Calculated properties

r²SCAN+rVV10 on rev-vdW-DF2 geometries gives an ordered monolayer of the carboxylic acid C9H18O2 (R-COOH → RCOO* + ½ H2, R = octyl) on pristine RuAl(110) (areal density 5.32 nm⁻², 2-molecule supercell) (remark: this kind of calculation missed its lab check; r2SCAN+rVV10's magnetism here may be an artefact; such changes were mostly too negative) a work function shift ΔΦ on coating of -1.43 eV.
PBEsol gives the band of the Mo-O stretch of O bonded to Mo (one mode per cell) at the reacting site after the step MoO2Cl2 → MoO2Cl* + Cl* on pristine m-WO3(001) surface (cell covering 1.1 square nanometres) (remark: not checked against measurements; the product may have lower forms) an integrated IR absorption intensity per cell, polarised along the surface normal of 3.4 km/mol.
r²SCAN+rVV10 gives a single Mg adatom on bare CoSi2(111), ending in a Si-Co-Si trilayer (remark: this method missed its lab check on metal adatoms) an atomic adsorption energy with respect to the isolated atom (negative means binding) of -3.210 eV.
rev-vdW-DF2//r²SCAN+rVV10 predicts that the reaction Mg-O-H* + InMe3 → Mg-O-InMe2* + CH4 (next cycle's ligand exchange; following O-H* + MgCp2 → O-Mg(C5H5)* + CpH and then O-Mg(C5H5)* + H2O → O-Mg(OH)* + CpH; the grafted Mg is bonded to two O and one OH of the surface) on OH-terminated α-cristobalite SiO2(101) with 4.9 OH nm⁻² as single silanols (calculated in a cell of 1.63 square nanometers) (remark: r2SCAN+rVV10 missed its lab check on barriers; the reference surface relaxed to a lower form; the starting fragment isn't quite the equation's) has an energy barrier relative to the adsorbed reactants of 0.30 eV, a ΔE‡ relative to separated reactants of -0.64 eV and a backward activation energy from the adsorbed product complex of 1.51 eV.
r2SCAN predicts that the point defect Zr_Al in α-Al2O3 in R-3c, rhombohedral (net spin moment: 1 μB for charge 0, 2 μB for charge -1) (remark: such barriers missed their lab check, and real ones can be far lower) has a classical barrier to electron trapping by the defect in charge state 0, from configuration-coordinate curves of 0.06 eV.
rev-vdW-DF2 gives the NiCl2* → NiCl* + Cl* step on Ni-terminated δ-Ni2Si(100), indexed with b < a < c, at an H precoverage of 11.5 nm⁻² (1.05 nm² of surface per periodic cell) a stretched Ni-Cl bond length in the TS geometry (bond breaking) of 2.87 Å, an imaginary frequency of the transition state (magnitude, rigid slab) of 49 cm-1, a net Bader charge of the adsorbate at the transition state of -0.76 e and a zero-point energy contribution to the forward activation barrier of -0.02 eV.
r2SCAN predicts that an In atom (bonded to 5 O; 3.10 Å from the defect) at interstitial H (charge +1; as a hydroxyl; nearest metals Ga at 2.5 Å, In at 2.6 Å, In at 2.8 Å, In at 2.8 Å and In at 3.1 Å) in non-crystalline In–Ga–Zn oxide with [In]:[Ga]:[Zn] = 2:3:1 (remark: such values missed their lab check, which had only other elements; a learned potential made the glass) has a ¹¹⁵In quadrupolar coupling constant C_Q of -194 MHz and a quadrupole asymmetry parameter η of 0.26.
r2SCAN predicts that a Ga atom (bonded to 4 O; 3.47 Å from the defect) at an O vacancy holding one H (charge +1; as H on metal; the missing O was bonded to 3 Ga; nearest metals Ga at 1.8 Å, Ga at 2.0 Å, Ga at 2.5 Å, Ga at 3.4 Å and In at 3.6 Å) in non-crystalline In–Ga–Zn oxide with [In]:[Ga]:[Zn] = 1:4:1 (remark: such values missed their lab check; a learned potential made the glass) has a NQCC C_Q for Ga-71 of -22.3 MHz and a quadrupole asymmetry parameter η of 0.34.
r²SCAN+rVV10 predicts that the removal of one surface atom as CI4(g) on initially bare 4H-SiC(11-20) after adsorption of 7.5 I per nm² (simulation cell with a 1.07 nm² cross-section parallel to the surface) (remark: not checked against measurements; an upper bound) has a lowest-energy removal cost among the sites examined, any ligands taken off the surface of 5.52 eV.
r²SCAN+rVV10 predicts that the reaction La-O + CH3OH → La-OCH3 + H-O of one molecule with one La-O bond in vitreous LaAlO3 (for a single typical 2.64 Å bond, target La 7-fold coordinated by O, leaving O attached to 2 Al and 1 La at 92° and 113° to the bond) (remark: not checked against measurements; a learned potential made the glass; other bonds change too; the search is unsure in glasses with a metal) has a reactant complex energy with respect to the isolated molecule and the empty glass of 1.69 eV.
HSE06 on r²SCAN geometries gives an In atom (bonded to 5 O; 3.78 Å from the defect) at interstitial H (charge -1; as a hydroxyl; nearest metals In at 2.5 Å, Zn at 2.7 Å, Zn at 2.7 Å, In at 3.6 Å and Ga at 3.6 Å) in low-density amorphous InGaZnO4 (4.75 g/cm³) (remark: such values missed their lab check, which had only other elements; a learned potential made the glass; metals trap two of the electrons, and in HSE06 such forms are almost never as stable as charge +1; the sign means little, as η is near 1) a ¹¹⁵In quadrupolar coupling constant C_Q of -275 MHz.
HSE06 predicts that a pair made of substitutional gold and vanadium in an interstitial position in Si (most stable configuration of each charge state) (remark: the spin is unsure) has an acceptor level (0/-) above Ev of 0.73 eV, a pressure derivative of the (0/-1) level position above the valence-band maximum of -3 meV/GPa and a pressure dependence of the (0/-1) level depth below EC, d(EC − ET)/dP of -15 meV/GPa.
PBEsol on HSE06 geometries predicts that a Ta_Hf-Y_Hf pair in monoclinic HfO2 (charge -1, spin 1/2, about C1 symmetry, nucleus: Hf with 7 O at 2.06 to 2.25 Å, 3.43 Å from the atom with the most spin) (remark: hardly checked against measurements for such a metal; the isotropic part lacks core polarization) has an A_iso(¹⁷⁷Hf) of 16.5 MHz and a ¹⁷⁷Hf anisotropic hyperfine parameter b (A∥ = a + 2b) of 0.56 MHz.
r²SCAN with semicore states gives an O atom (bonded to 3 In and 1 Ga at 1.85 to 2.44 Å) in non-crystalline In–Ga–Zn oxide with [In]:[Ga]:[Zn] = 2:1:2 (sample 7, generated by quenching, no defect introduced) (remark: such values missed their lab check; a learned potential made the glass) a ¹⁷O quadrupole coupling C_Q (eQV_zz/h) of 3.74 MHz.
r2SCAN gives the point defect Ni_i in hexagonal vanadium aluminum carbide (V2AlC) in P63/mmc, hexagonal a local magnetic moment on Ni of 0 Bohr magnetons, a relaxation volume of 10.4 Å³, a closest Ni-Al contact of 2.10 Å and a closest Ni-V contact of 2.69 Å.
G0W0@ωB97X-D3(BJ)//ωB97X-D3(BJ) predicts that gaseous CCl2BrI (name: bromodichloroiodomethane) has a binding energy of the occupied level numbered 7 from the HOMO, degenerate sets counted once of 15.8 eV, a binding energy of the occupied level numbered 8 from the HOMO, degenerate sets counted once of 16.2 eV and a binding energy of the occupied level numbered 9 from the HOMO, degenerate sets counted once of 19.6 eV.
HSE06 predicts that C on B's site next to C on B's site in BN in F-43m (charge -1, spin 1/2, about C1 symmetry, nucleus: B with 4 N at 1.49 to 1.59 Å, 2.81 Å from the atom with the most spin) (remark: this charge is never the stable one; in a test radical the isotropic part was over 25% off the all-electron value) has a smallest-magnitude principal value of the ¹¹B hyperfine tensor of -6.12 MHz, a ¹¹B principal hyperfine component A2 (intermediate in magnitude) of -9.25 MHz, a ¹¹B hyperfine tensor eigenvalue of largest magnitude of -11.7 MHz and a core-polarization correction to the ¹¹B Fermi-contact hyperfine coupling of 0.32 MHz.
r2SCAN gives layered hexagonal GaN co-doped with 16.7 cat% Zn and 16.7 cat% Ge, held flat (cell and ions relaxed to zero stress, single Ga32Zn8Ge8N48 SQS cell) (remark: not checked against measurements) a ΔE relative to wurtzite of 466.4 meV per formula unit.
r²SCAN+rVV10 predicts that a free-standing (110) slab of zinc blende (F-43m) GaN, 10 cation layers thick (hkl for a 4.5 × 4.5 × 4.5 Å cell, 2×2 in-plane cell, +3 HF per face per 57 Å²) (remark: not checked against measurements; sensitive to the arrangement of H) has an absolute vacuum-level difference between the two surfaces of 0.01 eV and an ionization energy shift with respect to the bare film (referenced to the bulk band edge, average of both faces) of 1.32 eV.
r²SCAN+rVV10//rev-vdW-DF2 gives *CH3CH2OH → *CH3CH2O + *H on PF3*-precovered Ru(0001), 2.9 PF3* nm⁻² (1.02 nm² of surface per periodic cell) (remark: the same calculation in rev-vdW-DF2 missed its lab check on clean surfaces' barriers; any barrier to entering the layer is left out) a transition-state energy referenced to the vapour-phase reactant of -0.28 eV.
HSE06 gives an O vacancy with added 2 H near the interface of amorphous HfO2 on amorphous SiO2 (2.0 Å into the amorphous HfO2 from interface 1) (remark: one site in one model; the defect moves or rebonds away from this site; a lower structure may be missing; not checked against measurements) an EB (bound if positive) relative to 2 separate interstitial H atoms at 3.8 Å in a-HfO2, for EF = E_midgap(a-HfO2) of -1.48 eV.
HSE06 gives the point defect Rh_i in gallium arsenide (GaAs) (net spin moment: 2 μB for charge +1, 1 μB for charge 0) a donor level (+/0) above Ev of 0.78 eV and a donor level (+/0) below Ec of 0.57 eV.
RPBE//rev-vdW-DF2 predicts that the reaction Ir(CH2CHCHCH2)(Cp)* → Ir(cyclo[CCHCHCHCH])(CH2CHCHCH2)* + H* on Ir(100) (remark: the reactant is unbound in this method, so this means little) has a barrier height from the adsorbed reactant to the transition state of 0.42 eV.
binary-encounter-Bethe (BEB) theory on G0W0 levels//ωB97X-D3(BJ) gives gaseous CoCp(CO)(NCMe) (name: (acetonitrile)(carbonyl)(cyclopentadienyl)cobalt) (remark: not checked against measurements; a ground state's spin is unsure) a total EI cross section (50 eV) of 25.1 Å², a total EI cross section (70 eV) of 27.0 Å², a total EI cross section (100 eV) of 27.0 Å², a total EI cross section (200 eV) of 22.6 Å², a total EI cross section (500 eV) of 14.0 Å² and a total EI cross section (1000 eV) of 8.70 Å².
r2SCAN gives the point defect Pt_Ga in cubic ordered Ga0.25Al0.75P in P-43m, cubic (ordered alloy) (remark: this charge state isn't settled) a Pt–P nearest-neighbour bond length for charge +1 of 2.33 Å, a displacement of Pt from the lattice site in charge state +1 of 0.13 Å, a Pt–P nearest-neighbour bond length for charge 0 of 2.37 Å, a displacement of Pt from the lattice site in charge state 0 of 0.00 Å, a Pt–P nearest-neighbour bond length for charge -1 of 2.35 Å and a displacement of Pt from the lattice site in charge state -1 of 0.14 Å.
r²SCAN on HSE06 geometries gives an Al_Hf-Sc_Hf pair in ordered Hf0.5Zr0.5O2 in Pc, monoclinic (polar orthorhombic phase, Hf and Zr in alternate (001) planes, charge -1, spin 1/2, about C1 symmetry, nucleus: Zr with 7 O at 2.02 to 2.33 Å, 2.33 Å from the atom with the most spin) (remark: this charge is never the stable one; the isotropic part is numerically unsure by about 3 MHz; the isotropic part lacks core polarization; in a test radical the isotropic part was over 25% off the all-electron value) a ⁹¹Zr isotropic hyperfine coupling constant of 3.95 MHz.
RPBE//rev-vdW-DF2 gives Al(N(CH3)2)3 adsorbed on Al-terminated θ-CuAl2(001) precovered with 8.2 Cl per nm² (1.83 nm² of surface per periodic cell) (remark: the same calculation in rev-vdW-DF2 missed its lab check on clean surfaces; the surface itself rearranges; it binds differently on the clean surface) an E_ads − E_ads(clean surface), positive if weaker of 1.42 eV.
r²SCAN-D4//ωB97X-D3(BJ) gives the gas-phase ligand exchange MoBr4 + SiH2I2 → MoBr3I + SiH2BrI (remark: not checked against measurements) a H(products) − H(reactants) at 298 K of -9.9 kJ/mol.
r2SCAN predicts that the point defect Co_i in cubic nickel silicide (Ni3Si) in Pm-3m, cubic has a net Bader charge of cobalt of -0.59 e, a local magnetic moment on Co of 1.31 Bohr magnetons, a relaxation volume of 19.2 Å³, a closest Co-Ni contact of 2.02 Å and a closest Co-Si contact of 2.16 Å.
B3LYP-D4/C-PCM gives the first transition state in the aqueous cleavage of the B-N bond of B(NH2)(OH)-NHB(NH2)2 (a cluster model of boron nitride) by HF (3 further explicit waters, etchant at 1 mol/L, associative path; at this point: B-F forms) a length of the B–N bond to the leaving group of 1.417 Å, an imaginary frequency magnitude of 104 cm-1, a length of the forming B–F bond of 2.265 Å and an attack angle relative to the bond to the leaving group of 102 °.
RPBE//rev-vdW-DF2 predicts that CH3N(CH)NH2* → CH3NCH* + NH2* on W(110) has a barrier height from the adsorbed reactant to the transition state of 0.27 eV.
PBEsol at r²SCAN's lattice gives the point defect H_i in zinc selenide (ZnSe) (charge -1, C2v symmetry, local vibrational mode: the highest of 3, an asymmetric Zn-H-Zn stretch) (remark: the structure may be metastable in r2SCAN) a harmonic wavenumber for a supercell of 64 lattice sites with single-k-point sampling of 1291 cm-1.